We ran r2SCAN+rVV10 on Ba2SeF2 [Fddd] and found that its mean atomic volume is 25.9 A^3/atom. We ran r2SCAN with spin–orbit coupling on trigonal YH2Br [P-3m1] and found that its r2SCAN Eg w/ SOC is 1.97 eV. When monoclinic Li2TbSbSe4 [P2/m] is calculated with HSE (remark: 4f levels left out), the calculated Eg (direct) is 2.06 eV, the calculated band gap in the presence of spin-orbit coupling is 1.52 eV and the calculated direct band gap with SOC is 1.99 eV. We ran r²SCAN on monoclinic Ca2AlSbO6 [P21/c] and found that its electron effective mass m* is 0.53 m0. When monoclinic Rb2BiNpS4 [P2/m] is calculated with r2SCAN+rVV10, the distance to the convex hull is 0.0 meV atom⁻¹, the energy of cohesion is 4.11 eV atom⁻¹, the ρ is 5.42 g/cm3 and the SOC-corrected formation energy is -1.363 eV atom⁻¹. We ran r²SCAN on AuSc6S4 [Cmcm] and found that its shear modulus G is 53.8 GPa, its modulus of elasticity in tension is 137 GPa, its ν is 0.27, its ρ is 4.75 g/cm3, its B is 99.8 GPa and its Ranganathan–Ostoja-Starzewski anisotropy index is 0.41. When hexagonal Hf3Ir2Au3 [P-62m] is calculated with r²SCAN, the mean net atomic charge of Hf from Bader analysis is 1.84 e, the mean net atomic charge of Ir from Bader analysis is -1.60 e and the mean net atomic charge of Au from Bader analysis is -0.78 e. When Ag2Au3Zn6 [Cmmm] is calculated with r²SCAN, the mean atomic volume is 16.2 A^3/atom. We ran r2SCAN+U on Cd6FeO8 [I4/mmm] and found that its magnetic moment per atom is 0.27 μ_B/atom. When rhombohedral Ba3MnPuS6 [R-3c] is calculated with r2SCAN+rVV10, the occupied Pu 5f band center relative to the Fermi level is -1.88 eV, the S 3p orbital occupancy per atom is 5.1 and the occupied S 3p band center relative to the Fermi level is -2.68 eV. We ran r²SCAN on orthorhombic EuAl2S4 [Cccm] and found that its elastic constant C11 is 132 GPa, its elastic constant C12 is 21.4 GPa, its elastic constant C13 is 21.7 GPa, its elastic constant C22 is 63.7 GPa, its elastic constant C23 is 20.3 GPa and its elastic constant C33 is 67.1 GPa. When C18H14N2O5 [Cmc21] is calculated with r2SCAN+rVV10, the mean atomic volume is 9.2 A^3/atom.